DFT results

r²SCAN+rVV10 gives In<sub>2</sub>Pu<sub>2</sub>Br<sub>7</sub> (space group Cmmm, No. 65) a total DOS at the Fermi energy calculated with SOC of 0.84 per eV per atom.

r2SCAN gives CeMgTl (space group P-62m, No. 189) a total DOS at the Fermi energy calculated with SOC of 0.09 per eV per atom.

r²SCAN+rVV10 predicts that Sc<sub>3</sub>ZrBi<sub>4</sub> (space group Cmmm, No. 65) has a total DOS at the Fermi energy calculated with SOC of 0.42 per eV per atom.

r2SCAN predicts that Na<sub>4</sub>Zn<sub>2</sub>SnGe (space group Amm2, No. 38) has a total DOS at the Fermi energy calculated with SOC of 0.07 per eV per atom.

r2SCAN predicts that Mn<sub>2</sub>SnS<sub>4</sub> (space group Imma, No. 74) has a total DOS at the Fermi energy calculated with SOC of 0.05 per eV per atom.

r2SCAN predicts that HfAgIn<sub>2</sub> (space group P4/mmm, No. 123) has a total DOS at the Fermi energy calculated with SOC of 0.45 per eV per atom.

r2SCAN predicts that V5WAl2 (space group P-4m2) has a total DOS at the Fermi energy calculated with SOC of 1.12 per eV per atom and a cohesive energy with SOC of 4.91 eV per atom.

r2SCAN gives DyPd2Sn (space group Fm-3m) a total DOS at the Fermi energy calculated with SOC of 0.47 per eV per atom.

r2SCAN gives Y<sub>3</sub>Mg<sub>3</sub>Ir<sub>2</sub>Al (space group P-62m, No. 189) a total DOS at the Fermi energy calculated with SOC of 0.56 per eV per atom and a cohesive energy with SOC of 4.26 eV per atom.

r2SCAN gives Ca<sub>8</sub>Pd<sub>2</sub>Bi (space group C2/m, No. 12) a total DOS at the Fermi energy calculated with SOC of 0.56 per eV per atom.

r2SCAN gives Y<sub>2</sub>PdSn (space group P2<sub>1</sub>/m, No. 11) a total DOS at the Fermi energy calculated with SOC of 0.24 per eV per atom.

r2SCAN predicts that Mo2CrPtN (space group P4/mmm) has a total DOS at the Fermi energy calculated with SOC of 0.75 per eV per atom.

r2SCAN predicts that MgPt<sub>5</sub>Zn<sub>4</sub> (space group P4/mmm, No. 123) has a total DOS at the Fermi energy calculated with SOC of 0.21 per eV per atom and a cohesive energy with SOC of 3.99 eV per atom.

r2SCAN gives Hf<sub>4</sub>TiRh<sub>3</sub> (space group Pmmm, No. 47) a total DOS at the Fermi energy calculated with SOC of 0.66 per eV per atom and a cohesive energy with SOC of 6.24 eV per atom.

r2SCAN predicts that HfTi<sub>2</sub>Ru (space group Immm, No. 71) has a total DOS at the Fermi energy calculated with SOC of 1.02 per eV per atom and a cohesive energy with SOC of 5.79 eV per atom.

r2SCAN predicts that MgTa<sub>2</sub>Ir<sub>2</sub> (space group P4/mbm, No. 127) has a total DOS at the Fermi energy calculated with SOC of 0.57 per eV per atom and a cohesive energy with SOC of 6.40 eV per atom.